First-principles data

Compound & Space group & Functional & Remark & Total magnetic moment per atom [Bohr magnetons per atom] \\
\hline
orthorhombic KTi2H7 & #38 & DFT (r2SCAN) & - & 0.00 \\
Mn$_{3}$Cr$_{2}$S$_{6}$ & C2/m, no. 12 & r²SCAN+rVV10 & - & 0.00 \\
LiTlTe2 & I-42d & DFT (PBE) & - & 0.00 \\
HfIr3B4 & P63/m & DFT (r2SCAN) & - & 0.00 \\
La$_{3}$EuIr$_{2}$Si$_{6}$ & P6/mmm, no. 191 & DFT (r2SCAN) & - & 0.00 \\
La$_{2}$AgTl & P4/mmm, no. 123 & DFT (r2SCAN) & - & 0.17 \\
EuBrCl & P4/nmm, no. 129 & r²SCAN+rVV10 & - & 2.33 \\
NiO$_{2}$ & Cmce, no. 64 & r²SCAN+rVV10 & - & 0.00 \\
Rb$_{3}$GeSe$_{3}$ & C2/m, no. 12 & r²SCAN+rVV10 & - & 0.00 \\
Li$_{3}$Mn$_{5}$N$_{4}$ & Cm, no. 8 & DFT (r2SCAN) & - & 0.00 \\
Sr2CrGeO6 & P4/mmm & r²SCAN+U & - & 0.00 \\
YNi$_{2}$O$_{4}$ & I4$_{1}$/a, no. 88 & DFT (r2SCAN) & the magnetic order is undecided & 0.14 \\
FeTh2N4 & I4/mmm & DFT (r2SCAN) & - & 0.00 \\
OsSb$_{2}$ & Pa-3, no. 205 & DFT (PBE) & - & 0.00 \\
BaBiF$_{6}$ & C2, no. 5 & r²SCAN+rVV10 & - & 0.00 \\
MnPdF$_{6}$ & R-3, no. 148 & DFT (r2SCAN) & - & 0.12 \\
BaPdAs2 & Cmcm & DFT (r2SCAN) & - & 0.00 \\
Ca3IrSi & Pmc21 & DFT (PBE) & - & 0.00 \\
Tm$_{2}$NiAs$_{2}$ & P6$_{3}$/mmc, no. 194 & DFT (PBE) & 4f moments left out & 0.00 \\
La$_{3}$V$_{4}$O$_{12}$ & Pmmm, no. 47 & DFT (PBE) & - & 0.00 \\
CsKBiAs & P2$_{1}$2$_{1}$2$_{1}$, no. 19 & r²SCAN+rVV10 & - & 0.00 \\
Bi$_{3}$SeS$_{2}$I$_{3}$ & P6$_{3}$cm, no. 185 & r²SCAN+D4 & - & 0.00 \\
rutile CoF$_{2}$ & - & r²SCAN+rVV10 & - & 0.00 \\
Ba$_{2}$ScAlTe$_{3}$Se$_{2}$ & Cmc2$_{1}$, no. 36 & r²SCAN+rVV10 & - & 0.00 \\
CsCr$_{5}$Te$_{2}$Se$_{6}$ & C2/m, no. 12 & DFT (PBE) & - & 0.00 \\
Zr$_{4}$Ni$_{3}$Rh & Amm2, no. 38 & DFT (r2SCAN) & - & 0.00 \\
CuMn(HF$_{2}$)$_{2}$F$_{2}$ & P2$_{1}$/c, no. 14 & r²SCAN+U & - & 0.40 \\
NiAs-type MnSe & P63/mmc & DFT (PBE) & - & 0.00 \\
Ti$_{2}$SeS$_{3}$ & Cm, no. 8 & r²SCAN+rVV10 & - & 0.00 \\
NaPd$_{2}$Te$_{3}$ & P-3m1, no. 164 & DFT (r2SCAN) & - & 0.00 \\
NaMnF3 & Cmcm & r²SCAN+U & - & 0.00 \\
Sr$_{3}$P$_{2}$S$_{8}$ & P-3, no. 147 & r²SCAN+rVV10 & - & 0.00 \\